Simulation summary

Br-terminated Si(100)-(2×1) (one Br per dimer atom) by r2SCAN on r2SCAN+rVV10 geometries => electronic dielectric constant (in the middle of a thin slab, along its normal) 11.3
amorphous InGaZnO4 by DD-PBE0 (remark: a learned potential made the glass) => electronic dielectric constant 3.62
a-In-Ga-Zn-O with an In:Ga:Zn atomic ratio of 3:1:1 by r2SCAN meta-GGA (remark: a learned potential made the glass) => electronic dielectric constant 4.26, density 6.27 g/cm³
bare bixbyite In2O3(111) by r2SCAN on r2SCAN+rVV10 geometries => electronic dielectric constant (in the middle of a thin slab, along its normal) 4.5
clean Y2O3(111) (bixbyite, space group Ia-3) by r2SCAN on r2SCAN+rVV10 geometries => electronic dielectric constant (in the middle of a thin slab, along its normal) 3.9
4H-SiC(0001), with one H on each top Si atom by r2SCAN on r2SCAN+rVV10 geometries => electronic dielectric constant (in the middle of a thin slab, along its normal) 6.7
amorphous oxide of indium and scandium, metal atomic ratio 5:1 by DD-PBE0 (remark: a learned potential made the glass; not checked against measurements) => electronic dielectric constant 4.07
a-In-Ga-Zn-O with an In:Ga:Zn atomic ratio of 1:2:1 by DD-PBE0 (remark: a learned potential made the glass) => electronic dielectric constant 3.48